Simulation summary

Within r²SCAN, Ga2BAlN3As (space group Pm) (remark: doubtful: the cell and its end members may not have kept one structure) is found to have a ΔE_mix vs. Pm Ga3AlN3As and Pm B3AlN3As of -100.7 meV per atom.